Task: estimate the PBEsol result for NaCl-type InSb.
Answer: electronic DOS in a window of about ±0.2 eV centered on the Fermi energy 0.620 states/eV per atom and average band velocity magnitude at EF 10.11 10⁵ m/s

Task: estimate the PBEsol result for Ru₄Cu₃Al₃ (C2/m) (+1.5% (001) biaxial strain).
Answer: electronic DOS in a window of about ±0.2 eV centered on the Fermi energy 0.815 states/eV per atom, strain energy per atom 3.124 meV per atom and average in-plane stress (tensile positive) 2.600 GPa

Q: What does LDA give for ordered Mg₀.₅Cd₀.₅CuO₂ (P4mm) (at 2.5 gigapascals)?
A: The electronic DOS in a window of about ±0.2 eV centered on the Fermi energy is 0.313 states/eV per atom.

Q: What does PBE give for WVS₂Se₂ (P3m1)?
A: The electronic DOS in a window of about ±0.2 eV centered on the Fermi energy is 0.267 states/eV per atom, the spin polarisation in the vicinity of the Fermi level is -39.11 % and the highest spin magnetic moment among all atomic sites is 0.926 μB.

Task: estimate the LDA+SOC result for PtIrGeSi (Pmn2₁).
Answer: electronic DOS in a window of about ±0.2 eV centered on the Fermi energy 0.154 states/eV per atom

Q: What does PBE give for BiVAl₂O₆ (R3)?
A: The electronic DOS in a window of about ±0.2 eV centered on the Fermi energy is 0.538 states/eV per atom, the spin polarisation in the vicinity of the Fermi level is 100 % and the highest spin magnetic moment among all atomic sites is 1.522 μB.

Q: What does PBEsol give for Au₃Ag₃Bi₂ (Pmm2) (lattice parameters set to Au₃Ag₃Sn₂ values)?
A: The electronic DOS in a window of about ±0.2 eV centered on the Fermi energy is 0.335 states/eV per atom.

Task: estimate the PBEsol result for Ga₄Sb₃Bi (P-43m).
Answer: electronic DOS in a window of about ±0.2 eV centered on the Fermi energy 0.024 states/eV per atom